DFT results

an Al4Fe5W(101) slab (P4/mmm) (5.6 Å film) was studied in DFT (PBEsol), where its magnetization M equals 0.59 μB/atom.